Relaxed structures from a DFT study of the reaction O-SnCl3* + H2O → O-SnCl2(OH)* + HCl (co-reactant's ligand exchange; following O-H* + SnCl4 → O-SnCl3* + HCl; the grafted Sn is bonded to one O and one OH of the surface) on hydroxylated bixbyite In2O3(111), with 3.4 bridging OH per nm²

They can include metastable forms and reference structures, such as a clean host or a free molecule. Learned potentials proposed many of the starting structures, and made any amorphous part.

A slab (Cl2H12In48O79Sn), relaxed in r2SCAN+rVV10 with the first 49 atoms held:
142
Lattice="14.3236 0 0 -7.1618 12.4046 0 0 0 27.5" pbc="T T F"
H 4.276 0.312 6.001
H 11.913 3.546 6
H 5.291 8.563 6
H 0.086 6.326 6.257
H -1.729 9.163 6.256
H 1.632 9.319 6.257
O 4.125 0.157 6.938
O 12.12 3.493 6.937
O 5.232 8.755 6.94
O -0.043 6.332 7.211
O 1.694 9.202 7.21
O -1.659 9.272 7.21
O 3.449 5.996 7.621
O -3.697 6.417 7.621
O 0.241 12.394 7.621
O 8.838 3.029 7.812
O 5.363 3.233 7.812
O 7.277 6.14 7.812
O 10.528 0.131 7.859
O 2.008 3.218 7.858
O 8.942 9.053 7.859
In -1.904 5.331 8.169
In 3.492 8.091 8.17
In -1.595 11.385 8.169
In 3.666 1.933 8.328
In 7.031 1.986 8.265
In 10.812 2.209 8.328
In 9.084 5.096 8.264
In 5.364 5.319 8.264
In 7 8.26 8.328
In -0.003 8.269 8.389
In 1.7 5.216 8.525
In -3.497 8.32 8.525
In 1.79 11.269 8.525
In 0.347 2.245 8.673
In -5.394 10.978 8.673
In 5.04 11.583 8.672
O 1.87 0.644 8.817
O 12.826 1.298 8.816
O 6.782 10.46 8.818
O -0.257 4.351 9.133
O 3.517 10.007 9.134
O -3.268 10.448 9.133
O 5.279 0.783 9.196
O 11.002 4.181 9.196
O 5.197 7.437 9.195
O -1.653 7.294 9.305
O 1.667 7.327 9.305
O -0.021 10.185 9.306
O 7.323 2.227 10.338
O 5.446 4.94 10.327
O 8.725 5.187 10.34
O 3.476 2.355 10.518
O 7.45 8.203 10.521
O 10.541 1.83 10.552
O 1.942 4.889 10.683
O -3.9 8.276 10.692
O 1.958 11.652 10.714
O 0.3 2.028 10.836
O -5.552 11.142 10.834
O 5.257 11.646 10.841
In 12.551 1.353 11.142
In 2.057 0.873 11.163
In 5.386 1.312 11.187
In 10.501 4.032 11.214
In 5.566 7.071 11.21
In 6.891 10.177 11.159
In 0.005 4.147 11.307
In -3.578 10.336 11.314
In 3.577 10.335 11.32
In 7.157 4.12 11.363
In 0.266 10.481 11.442
In 8.764 1.184 11.534
In 3.81 4.229 11.468
In 1.783 6.931 11.454
In 8.907 6.979 11.468
In -2.06 7.388 11.461
O -0.288 6.259 11.77
O 1.869 9.04 11.785
O -1.587 9.539 11.788
O -1.92 3.391 11.929
O 5.182 9.041 11.948
O -3.263 12.392 11.954
O 6.855 0.056 12.086
O 10.839 5.915 12.133
O 3.759 6.431 12.125
O 5.591 3.043 12.384
O 8.88 3.251 12.387
O 6.999 6.017 12.371
O 12.681 0.941 13.262
O 1.643 1 13.292
O 7.224 10.457 13.257
O 0.281 3.968 13.476
O 3.302 4.084 13.467
O 9.034 7.477 13.465
O -3.874 10.183 13.464
O 3.583 10.681 13.506
O 9.049 0.723 13.656
O 1.487 7 13.798
O -1.858 7.623 13.785
O 0.37 10.266 13.911
In -0.337 6.045 13.96
In 2.099 9.093 13.953
In -1.792 9.676 13.972
In -1.649 3.083 14.099
In 5.385 9.425 14.124
In -3.738 12.341 14.122
In 7.105 0.083 14.206
In -7.137 12.375 14.188
In 3.49 6.071 14.334
In 10.655 6.346 14.336
In 10.967 0.216 14.368
In 7.275 6.292 14.45
In 1.867 2.935 14.491
In 8.926 2.971 14.472
In 5.176 3.2 14.453
In 8.756 9.294 14.468
O -1.991 5.079 14.777
O 3.785 8.156 14.75
O -1.857 11.61 14.785
O 6.998 2.139 14.88
O 10.882 2.343 14.896
O 8.941 5.05 14.886
O 5.453 5.253 14.881
O 3.655 1.844 15.035
O 6.921 8.286 15.019
O 5.622 11.336 15.335
O -5.453 11.405 15.344
O -0.03 1.932 15.361
O 2.158 4.799 15.685
O -4.075 8.141 15.675
H -0.313 1.822 16.29
H -5.568 11.444 16.308
O 10.653 0.05 16.531
H 2.253 4.804 16.641
H -4.171 8.046 16.627
H 10.628 0.987 16.778
Sn 5.262 11.602 17.266
O 12.94 1.052 17.78
Cl 7.414 10.799 18.08
Cl 4.031 9.977 18.378
H 13.604 1.008 18.478

A slab (Cl2H12In48O79Sn), relaxed in r2SCAN+rVV10 with the first 49 atoms held:
142
Lattice="14.3236 0 0 -7.1618 12.4046 0 0 0 27.5" pbc="T T F"
H 4.276 0.312 6.001
H 11.913 3.546 6
H 5.291 8.563 6
H 0.086 6.326 6.257
H -1.729 9.163 6.256
H 1.632 9.319 6.257
O 4.125 0.157 6.938
O 12.12 3.493 6.937
O 5.232 8.755 6.94
O -0.043 6.332 7.211
O 1.694 9.202 7.21
O -1.659 9.272 7.21
O 3.449 5.996 7.622
O -3.696 6.416 7.621
O 0.241 12.394 7.621
O 8.838 3.029 7.812
O 5.363 3.233 7.812
O 7.277 6.14 7.812
O 10.528 0.13 7.859
O 2.008 3.218 7.858
O 8.942 9.052 7.859
In -1.904 5.331 8.169
In 3.492 8.091 8.17
In -1.595 11.385 8.169
In 3.666 1.933 8.328
In 7.031 1.986 8.265
In 10.812 2.209 8.328
In 9.084 5.096 8.264
In 5.364 5.319 8.264
In 7 8.26 8.328
In -0.003 8.269 8.389
In 1.7 5.216 8.525
In -3.497 8.32 8.525
In 1.79 11.269 8.525
In 0.347 2.245 8.673
In -5.394 10.978 8.673
In 5.04 11.583 8.672
O 1.87 0.644 8.817
O 12.826 1.298 8.816
O 6.782 10.46 8.818
O -0.257 4.351 9.133
O 3.517 10.007 9.134
O -3.268 10.448 9.133
O 5.279 0.783 9.196
O 11.002 4.181 9.196
O 5.198 7.437 9.195
O -1.653 7.294 9.305
O 1.667 7.327 9.305
O -0.021 10.185 9.306
O 7.325 2.228 10.338
O 5.449 4.94 10.328
O 8.725 5.186 10.34
O 10.541 1.831 10.549
O 3.478 2.355 10.519
O 7.451 8.206 10.522
O 1.941 4.888 10.684
O -3.9 8.277 10.693
O 1.957 11.651 10.712
O 0.301 2.031 10.835
O -5.554 11.139 10.836
O 5.258 11.648 10.841
In 12.552 1.357 11.138
In 2.059 0.871 11.16
In 5.386 1.312 11.186
In 10.5 4.034 11.213
In 5.566 7.075 11.212
In 6.889 10.178 11.168
In 0.003 4.148 11.307
In -3.58 10.336 11.315
In 3.579 10.33 11.316
In 7.16 4.118 11.367
In 0.265 10.481 11.44
In 8.767 1.183 11.532
In 3.812 4.231 11.466
In 1.781 6.931 11.454
In 8.905 6.979 11.467
In -2.061 7.388 11.46
O -0.291 6.26 11.769
O 1.864 9.038 11.78
O -1.592 9.541 11.792
O -1.924 3.397 11.929
O 5.187 9.042 11.957
O -3.258 12.387 11.95
O 6.856 0.056 12.082
O 10.837 5.917 12.132
O 3.759 6.43 12.124
O 5.596 3.04 12.387
O 8.886 3.249 12.394
O 7.001 6.017 12.371
O 1.652 0.989 13.281
O 12.686 0.964 13.253
O 7.217 10.464 13.272
O 0.277 3.968 13.475
O 3.308 4.085 13.465
O 9.034 7.477 13.466
O -3.886 10.191 13.477
O 3.576 10.679 13.486
O 9.048 0.727 13.656
O 1.484 7.002 13.795
O -1.86 7.622 13.789
In 2.097 9.096 13.948
O 0.365 10.267 13.909
In -0.34 6.041 13.957
In -1.794 9.676 13.972
In -1.654 3.078 14.102
In 5.376 9.448 14.148
In -3.743 12.342 14.121
In 7.101 0.083 14.199
In -7.143 12.387 14.194
In 3.492 6.075 14.332
In 10.654 6.343 14.334
In 10.968 0.207 14.361
In 7.277 6.292 14.448
In 1.874 2.937 14.482
In 8.942 2.959 14.48
In 5.183 3.2 14.455
In 8.75 9.295 14.469
O 3.781 8.159 14.745
O -1.996 5.072 14.776
O -1.86 11.61 14.786
O 7.005 2.134 14.891
O 10.896 2.301 14.933
O 8.945 5.042 14.884
O 5.458 5.253 14.882
O 3.66 1.844 15.034
O 6.922 8.29 15.015
O 0.022 1.954 15.347
O 5.568 11.423 15.321
O -5.482 11.41 15.379
O 2.172 4.808 15.68
O -4.079 8.133 15.677
H -0.064 1.673 16.276
H -5.638 11.598 16.316
O 3.31 12.063 16.46
H 2.261 4.826 16.637
H -4.155 8.034 16.631
H 10 0.283 17.024
Sn 5.156 11.604 17.288
O 14.106 0.12 17.46
Cl 5.19 9.368 17.885
H -0.132 0.436 18.367
Cl 11.57 0.27 19.284

A slab (Cl2H12In48O79Sn), relaxed in r2SCAN+rVV10 with the first 49 atoms held:
142
Lattice="14.3236 0 0 -7.1618 12.4046 0 0 0 27.5" pbc="T T F"
H 4.276 0.312 6.001
H 11.913 3.546 6
H 5.291 8.563 6
H 0.086 6.326 6.257
H -1.729 9.163 6.256
H 1.632 9.319 6.257
O 4.125 0.157 6.938
O 12.12 3.493 6.937
O 5.232 8.755 6.94
O -0.043 6.332 7.211
O 1.694 9.202 7.21
O -1.659 9.272 7.21
O 3.449 5.996 7.622
O -3.696 6.416 7.621
O 0.241 12.394 7.621
O 8.838 3.029 7.812
O 5.363 3.233 7.812
O 7.277 6.14 7.812
O 10.528 0.13 7.859
O 2.008 3.218 7.858
O 8.942 9.052 7.859
In -1.904 5.331 8.169
In 3.492 8.091 8.17
In -1.595 11.385 8.169
In 3.666 1.933 8.328
In 7.031 1.986 8.265
In 10.812 2.209 8.328
In 9.084 5.096 8.264
In 5.364 5.319 8.264
In 7 8.26 8.328
In -0.003 8.269 8.389
In 1.7 5.216 8.525
In -3.497 8.32 8.525
In 1.79 11.269 8.525
In 0.347 2.245 8.673
In -5.394 10.978 8.673
In 5.04 11.583 8.672
O 1.87 0.644 8.817
O 12.826 1.298 8.816
O 6.782 10.46 8.818
O -0.257 4.351 9.133
O 3.517 10.007 9.134
O -3.268 10.448 9.133
O 5.279 0.783 9.196
O 11.002 4.181 9.196
O 5.198 7.437 9.195
O -1.653 7.294 9.305
O 1.667 7.327 9.305
O -0.021 10.185 9.306
O 7.323 2.227 10.338
O 5.446 4.94 10.328
O 8.725 5.186 10.34
O 3.475 2.355 10.519
O 7.45 8.203 10.521
O 10.541 1.831 10.552
O 1.942 4.889 10.684
O -3.899 8.276 10.692
O 1.958 11.652 10.714
O 0.299 2.028 10.837
O -5.552 11.142 10.834
O 5.257 11.647 10.841
In 12.551 1.353 11.142
In 2.058 0.873 11.164
In 5.386 1.312 11.187
In 10.501 4.033 11.214
In 5.565 7.071 11.21
In 6.891 10.177 11.158
In 0.005 4.147 11.308
In -3.578 10.336 11.314
In 3.577 10.335 11.319
In 7.157 4.119 11.363
In 0.266 10.482 11.442
In 8.764 1.184 11.534
In 3.81 4.229 11.469
In 1.783 6.931 11.454
In 8.907 6.979 11.468
In -2.06 7.388 11.461
O -0.289 6.259 11.77
O 1.869 9.04 11.785
O -1.587 9.54 11.788
O -1.921 3.392 11.93
O 5.182 9.041 11.948
O -3.263 12.392 11.954
O 6.855 0.057 12.086
O 10.839 5.915 12.133
O 3.759 6.43 12.125
O 5.59 3.044 12.384
O 8.879 3.251 12.388
O 6.999 6.018 12.371
O 12.68 0.942 13.262
O 1.643 0.999 13.291
O 7.223 10.456 13.256
O 0.281 3.969 13.477
O 3.301 4.084 13.468
O 9.034 7.477 13.465
O -3.874 10.183 13.465
O 3.584 10.681 13.506
O 9.048 0.724 13.657
O 1.486 7.001 13.797
O -1.858 7.623 13.784
O 0.37 10.266 13.911
In -0.338 6.045 13.959
In 2.099 9.093 13.953
In -1.791 9.676 13.971
In -1.65 3.084 14.099
In 5.385 9.425 14.124
In -3.738 12.341 14.122
In 7.105 0.084 14.206
In -7.137 12.374 14.187
In 3.489 6.071 14.334
In 10.655 6.346 14.337
In 10.967 0.216 14.367
In 7.274 6.293 14.45
In 1.867 2.936 14.493
In 8.926 2.972 14.473
In 5.175 3.2 14.453
In 8.755 9.294 14.468
O 3.785 8.156 14.749
O -1.991 5.079 14.778
O -1.857 11.61 14.785
O 6.997 2.139 14.88
O 10.882 2.344 14.897
O 8.941 5.05 14.887
O 5.453 5.253 14.881
O 3.654 1.845 15.036
O 6.92 8.286 15.019
O 5.623 11.337 15.334
O -5.454 11.404 15.345
O -0.028 1.933 15.361
O 2.162 4.803 15.685
O -4.075 8.14 15.675
H -0.311 1.821 16.29
H -5.569 11.443 16.309
O 10.655 0.057 16.532
H 2.253 4.816 16.642
H -4.166 8.048 16.628
H 10.638 0.996 16.772
Sn 5.262 11.602 17.266
O 12.944 1.052 17.779
Cl 7.409 10.796 18.083
Cl 4.024 9.976 18.368
H 13.61 1.008 18.476
